Computed values

[ωB97X-D3(BJ)] gaseous RuBr2(CO)⁺, quartet, cation of: dibromo(carbonyl)ruthenium (remark: a ground state's spin is unsure): stockholder (Hirshfeld) charge on Ru = 0.64 e, Hirshfeld charge on each Br atom = 0.07 e, Hirshfeld partial charge on the carbonyl (CO) ligand = 0.21 e, Ru Hirshfeld spin population = 2.11, Hirshfeld spin density on each bromine atom = 0.44, integrated spin density on the CO ligand (Hirshfeld partitioning) = 0.02
[DFT-r2SCAN] a-InGaZnO4 model prepared by cooling at 3 K/ps, Ga atom (bonded to 5 O; 3.78 Å from the defect) at an O vacancy holding two H (charge +2; as one H on metal and a hydroxyl; the missing O was bonded to 1 In, 1 Ga and 2 Zn; nearest metals Ga at 1.9 Å, Zn at 2.1 Å, Zn at 2.5 Å, In at 2.6 Å and Ga at 3.5 Å) (remark: not checked against measurements; a learned potential made the glass; includes a lasting rearrangement of the glass; without the cell's charged background, about 0.2 eV higher per unit of positive charge; with the core hole its sign may differ): initial-state chemical shift of the Ga 1s binding energy from its mean in the defect-free film = -0.46 eV, ΔE_B(Ga 1s, initial state) with respect to the same site in the defect-free cell = -0.07 eV